Simulation summary

We ran PBEsol on HSE06 geometries on Pd on Si's site in diamond cubic Si (Fd-3m) (charge +1, spin 1/2, about C3v symmetry, nucleus: Si with 3 Si at 2.34 Å and 1 Pd at 2.40 Å, with the most spin) (remark: the isotropic part lacks core polarization) and found that its isotropic ²⁹Si hyperfine coupling a is -64.7 MHz and its axial ²⁹Si hyperfine coupling b (A∥ = a + 2b) is -27.6 MHz. We ran r2SCAN+rVV10//rev-vdW-DF2 on CH2NC(ads) → CH2(ads) + CN(ads) on RhSi(011) with Si termination, MnP structure type, axes b < a < c (remark: the same calculation in rev-vdW-DF2 missed its lab check) and found that its activation barrier from the adsorbed reactant is 1.31 eV. We ran ωB97M-V/SMD//B3LYP-D4 on the second intermediate in the aqueous cleavage of the Si-O bond of SiF3-OSiF3 (a cluster model of SiO2) by acid hydrolysis with H3O⁺ (3 further explicit waters, etchant at 1 mol/L, associative path; at this point: adduct) and found that its Si-O Wiberg bond order (bond to the leaving group) is 0.62, its intrinsic atomic orbital charge on the central Si is 2.04 e and its intrinsic atomic orbital charge on the leaving O is -1.02 e. We ran LAK on r2SCAN geometries on an In atom (bonded to 6 O at 2.09 to 2.52 Å) in amorphous In-Ga-Zn-O (In:Ga:Zn = 2:1:2) (defect-free, quenched sample 4) (remark: such values missed their lab check, which had only other elements; a learned potential made the glass) and found that its quadrupole coupling C_Q of ¹¹⁵In is 333 MHz. We ran RPBE//r2SCAN+rVV10 on the reaction AlHMe2 → AlMe2* + H* (dissociative adsorption) on clean iridium (111) surface (1.02 nm² cell) (remark: not checked against measurements) and found that its reaction energy (from the separated reactants to the product, at the best site found) is -2.07 eV. When N on O's site in amorphous In-Ga-Zn oxide (In:Ga:Zn = 10:1:1) (at an O site originally bonded to In at 2.09 Å, In at 2.15 Å, In at 2.18 Å) is calculated with HSE06 (relaxed in HSE06) (remark: a learned potential made the glass; not checked against measurements, and a related check on crystals missed; one site in one model), the reaction energy of filling the O vacancy (negative if favourable) (from ½N2, charge 0 when empty and -1 when filled, Fermi level at the conduction band minimum) is 0.90 eV and the reaction energy of filling the O vacancy (negative if favourable) (from ½N2, charge +2 when empty and -1 when filled, Fermi level at the conduction band minimum) is 1.22 eV. We ran r2SCAN+rVV10 on the band of the antisymmetric N-H stretch of weakly hydrogen-bonded NH2 bonded to Si (4 modes per cell) at the reacting site before the step N-MoF5* + N2H4 → N-MoF4(NHNH2)* + HF (earlier: MoF6 binds at N-H and loses F as HF; one surface proton had also moved) on β-phase Si3N4 (0001) surface with areal densities of 6.0 NH2/nm² and 6.0 NH/nm² (1.5 nm² cell) (remark: such values missed their lab check in r2SCAN+rVV10) and found that its harmonic wavenumber of the band's lowest mode is 3587 cm-1 and its harmonic wavenumber of the band's highest mode is 3631 cm-1. When YRhSn (P-62m) (r2SCAN structure) is calculated with r2SCAN + spin-orbit coupling + Boltzmann transport with a constant mean free path (remark: the same calculation in r2SCAN missed its lab check; a component's sign depends on the scattering that is assumed; so anisotropic that a polycrystal's value can lie far from the mean), the ordinary weak-field Hall coefficient at 295 K (negative if electron-like) (field along a) is -0.220 ×10⁻¹⁰ m³/C, the ordinary weak-field Hall coefficient at 295 K (negative if electron-like) (field along c) is 11.5 ×10⁻¹⁰ m³/C and the ordinary weak-field Hall coefficient at 295 K (negative if electron-like) (averaged over directions) is 3.70 ×10⁻¹⁰ m³/C. We ran BEEF-vdW on rev-vdW-DF2 geometries on an ordered monolayer of the carboxylic acid C7H5F9O2 (R-COOH → RCOO* + ½ H2, R = 1H,1H,2H,2H-perfluorohexyl) on bare Cu(111) (3.04 molecules per nm², 1 per cell) (remark: this kind of calculation missed its lab check; such changes were mostly too negative) and found that its change in work function on coating is 0.19 eV. We ran ωB97M-V//ωB97X-D3(BJ) on gaseous AlMe2F (name: fluorodimethylaluminium) and found that its C 2p share of the orbital emptied by vertical ionization is 77 %, its Al 3p share of the orbital emptied by vertical ionization is 7 %, its H 1s share of the orbital emptied by vertical ionization is 5 %, its C 2s share of the orbital emptied by vertical ionization is 4 % and its root-mean-square radius of the orbital emptied by vertical ionization is 1.9 Å. We ran r²SCAN on shear displacement of 1/2[1-10] across the (111) slip plane in hafnium(III) nitride (Fm-3m) (remark: not checked against measurements) and found that its unstable stacking fault energy (relaxed only along the normal) is 1931 mJ/m², its fraction of the slip at the energy's maximum (relaxed only along the normal) is 0.47 and its greatest restoring stress (relaxed only along the normal) is 29.96 GPa. We ran r2SCAN+rVV10//rev-vdW-DF2 on the reaction Co(EtCp)2(g) + 2 SiH3N(CH3)2(g) → CoSi2(s) + 2 cyclo[C(CHCH3)CHCHCHCH](g) + 2 HN(CH3)2(g) + 3 H2(g) (remark: this method missed its lab check, putting depositions too far uphill) and found that its electronic reaction energy is 1.27 eV, its reaction free energy with each gas at 1 bar (200 °C) is -1.43 eV, its reaction free energy with each gas at 1 bar (300 °C) is -1.94 eV and its reaction free energy with each gas at 1 bar (400 °C) is -2.45 eV. We ran PBEsol on La6Pd13Zn4 (Im-3m) (r2SCAN structure) and found that its ballistic conductance per area (across the (001) plane) is 0.258 ×10¹⁵ S/m², its ballistic conductance per area (across the (110) plane) is 0.264 ×10¹⁵ S/m² and its ballistic conductance per area (across the (111) plane) is 0.266 ×10¹⁵ S/m². We ran scalar-relativistic r2SCAN on an isolated pair of neutral Li and Ba atoms (lowest electronic state found) and found that its highest occupied orbital energy (2.4 Å apart) is -2.49 eV, its highest occupied orbital energy (2.6 Å apart) is -2.80 eV, its highest occupied orbital energy (2.8 Å apart) is -2.56 eV and its highest occupied orbital energy (3 Å apart) is -2.39 eV. When the gas-phase dissociation AcOnBu → nBu + OAc (parent molecule: butyl acetate) is calculated with r2SCAN-D4//ωB97X-D3(BJ) (remark: not checked against measurements), the bond dissociation energy at 0 K is 3.27 eV. We ran RPBE//r2SCAN+rVV10 on the reaction tBuCOOH → O2CtBu* + H* (by O-H scission; tBuCOOH = pivalic acid) on Ru(0001) (clean surface) (1.01 nm² cell) (remark: r2SCAN+rVV10 missed its lab check on barriers) and found that its activation barrier (from the adsorbed state) is 0.58 eV and its transition-state energy (relative to the separated reactants) is 0.44 eV.